DFT results

PBEsol run on Ni3AuIn2 [#191], -1.6% biaxial strain in the (0001) plane finished: average DOS within approximately ±0.2 eV of the Fermi level = 0.801 states/eV per atom, energy difference ΔE with respect to the unstrained lattice = 7.918 meV/atom, average in-plane stress (tensile positive) = -4.896 GPa
HSE06 run on BaSrRh2O6 [P3m1] finished: average DOS within approximately ±0.2 eV of the Fermi level = 0.229 states/eV per atom
rMS-RPBEl run on PdFe2Te4 [#12] finished: average DOS within approximately ±0.2 eV of the Fermi level = 0.556 states/eV per atom, near-E_F spin polarization = -19.17 %, maximum local spin moment = 1.408 μ_B
LDA run on FeRhAg [#129] (remark: not the ground state) finished: average DOS within approximately ±0.2 eV of the Fermi level = 1.092 states/eV per atom, near-E_F spin polarization = -7.02 %, maximum local spin moment = 2.462 μ_B, MAE (positive for easy axis) = 0.048 meV/atom, magnetocrystalline anisotropy energy density (positive for an easy axis) = 0.552 MJ/m³, local orbital moment on the most magnetic species = 0.089 μ_B
LDA (VWN) run on SrMgAg5 [#119], +1% biaxial strain in the (001) plane finished: average DOS within approximately ±0.2 eV of the Fermi level = 0.381 states/eV per atom
PBEsol run on Ni7Mg [#225], -0.5% biaxial strain in the (001) plane finished: average DOS within approximately ±0.2 eV of the Fermi level = 1.260 states/eV per atom, near-E_F spin polarization = -63.04 %, maximum local spin moment = 0.440 μ_B, MAE (positive for easy axis) = -0.002 meV/atom, magnetocrystalline anisotropy energy density (positive for an easy axis) = -0.033 MJ/m³, local orbital moment on the most magnetic species = 0.032 μ_B
SOGGA run on GeSeTe [Immm], at 1.5 GPa finished: average DOS within approximately ±0.2 eV of the Fermi level = 0.260 states/eV per atom
r2SCAN run on AgAuSn [#216] finished: average DOS within approximately ±0.2 eV of the Fermi level = 0.361 states/eV per atom, mean Fermi velocity ⟨v_F⟩ = 11.43 10⁵ m/s, Voigt–Reuss–Hill shear modulus = 6.91 GPa, aggregate Young's modulus Y (VRH) = 20.18 GPa, elastic constant C11 = 89.59 GPa, elastic constant C12 = 80.92 GPa
LDA run on IrSn2 [#12] finished: average DOS within approximately ±0.2 eV of the Fermi level = 0.437 states/eV per atom
PBEsol+SOC run on PtNi4 [#87], +1.6% biaxial strain in the (001) plane finished: average DOS within approximately ±0.2 eV of the Fermi level = 1.583 states/eV per atom, maximum local spin moment = 0.615 μ_B, max. abs. orbital moment on a single atom = 0.104 μ_B
PBEsol run on Pt3SSe3Te2 [#8], +2% biaxial strain in the (001) plane, other dimensions held finished: average DOS within approximately ±0.2 eV of the Fermi level = 0.333 states/eV per atom, energy difference ΔE with respect to the unstrained lattice = 11.75 meV/atom, average in-plane stress (tensile positive) = 4.312 GPa
r2SCAN+SOC run on WHfTe4 [#8], on the lattice of WVTe4 finished: average DOS within approximately ±0.2 eV of the Fermi level = 0.547 states/eV per atom
r2SCAN run on Sr2CdGeN [#11], -2% biaxial strain in the (001) plane finished: average DOS within approximately ±0.2 eV of the Fermi level = 0.419 states/eV per atom, average in-plane stress (tensile positive) = -2.167 GPa
r2SCAN run on infinite-layer CaCuO2 finished: average DOS within approximately ±0.2 eV of the Fermi level = 0.173 states/eV per atom, mean Fermi velocity ⟨v_F⟩ = 6.797 10⁵ m/s
PBEsol run on Y5Pt4 [#12] finished: average DOS within approximately ±0.2 eV of the Fermi level = 0.686 states/eV per atom
PBEsol run on Ta2NbN3 [P-6], -0.75% biaxial strain in the (0001) plane finished: average DOS within approximately ±0.2 eV of the Fermi level = 0.107 states/eV per atom, energy difference ΔE with respect to the unstrained lattice = 2.699 meV/atom, average in-plane stress (tensile positive) = -5.057 GPa
LDA+SOC run on Sn6SiC [#156] finished: average DOS within approximately ±0.2 eV of the Fermi level = 0.285 states/eV per atom
HSE06 run on FeRuPtAu5 [#25] finished: average DOS within approximately ±0.2 eV of the Fermi level = 0.317 states/eV per atom, near-E_F spin polarization = -33.70 %, maximum local spin moment = 3.619 μ_B
HSE06 run on Sc3Sn [#221] finished: average DOS within approximately ±0.2 eV of the Fermi level = 1.700 states/eV per atom, mean Fermi velocity ⟨v_F⟩ = 2.551 10⁵ m/s, elastic constant C11 = 70.28 GPa, elastic constant C12 = 71.06 GPa, elastic constant C44 = 40.97 GPa
HSE12s run on PtTe2 [#164], -2% biaxial strain in the (0001) plane finished: average DOS within approximately ±0.2 eV of the Fermi level = 0.287 states/eV per atom, mean Fermi velocity ⟨v_F⟩ = 5.079 10⁵ m/s
r2SCAN run on FeCo4Pt [P6/mmm] (remark: doubtful: the average over energy may be far from the value at the Fermi level itself, and can even change the other way) finished: average DOS within approximately ±0.2 eV of the Fermi level = 0.713 states/eV per atom
AM05 run on CsTlCl3 [Pm-3m] finished: average DOS within approximately ±0.2 eV of the Fermi level = 0.207 states/eV per atom
sX-LDA run on MgPt2Al [P4/mmm] finished: average DOS within approximately ±0.2 eV of the Fermi level = 0.301 states/eV per atom, mean Fermi velocity ⟨v_F⟩ = 7.714 10⁵ m/s
LDA (VWN) run on PtAu4Mg4 [I4/mmm] finished: average DOS within approximately ±0.2 eV of the Fermi level = 0.337 states/eV per atom
PBEsol run on TaHf2C2 [R-3m] finished: average DOS within approximately ±0.2 eV of the Fermi level = 0.676 states/eV per atom
OFR2 run on ZrRhPdCo [Pmmm] finished: average DOS within approximately ±0.2 eV of the Fermi level = 0.665 states/eV per atom, mean Fermi velocity ⟨v_F⟩ = 3.617 10⁵ m/s, near-E_F spin polarization = -60.26 %, maximum local spin moment = 1.493 μ_B
WC run on hcp Ni [P63/mmc], +1.5% uniaxial strain along [0001] finished: average DOS within approximately ±0.2 eV of the Fermi level = 1.939 states/eV per atom, mean Fermi velocity ⟨v_F⟩ = 2.224 10⁵ m/s, near-E_F spin polarization = -82.30 %, maximum local spin moment = 0.657 μ_B; vs experimental value: unstrained Ni (fcc, Fm-3m): ordered moment 0.6 μB (for Ni, 0 K, neutron diffraction)
LDA run on VCrPt6 [#123] finished: average DOS within approximately ±0.2 eV of the Fermi level = 1.024 states/eV per atom, near-E_F spin polarization = 60.53 %, maximum local spin moment = 2.680 μ_B, magnetocrystalline anisotropy energy density (positive for an easy axis) = -0.172 MJ/m³, local orbital moment on the most magnetic species = 0.108 μ_B
BEEF-vdW run on 6R-TaSe2 [R3m], -0.5% biaxial strain in the (0001) plane finished: average DOS within approximately ±0.2 eV of the Fermi level = 0.629 states/eV per atom
r2SCAN-L run on BaScB2O6 [#148], -1% uniaxial strain along [1-100] finished: average DOS within approximately ±0.2 eV of the Fermi level = 0.517 states/eV per atom
r2SCAN run on HfTiCu [#129], -0.75% biaxial strain in the (110) plane finished: average DOS within approximately ±0.2 eV of the Fermi level = 0.510 states/eV per atom, energy difference ΔE with respect to the unstrained lattice = 1.238 meV/atom, average in-plane stress (tensile positive) = -1.421 GPa
r2SCAN+rVV10 run on Y3Te2Se2 [#12] finished: average DOS within approximately ±0.2 eV of the Fermi level = 0.272 states/eV per atom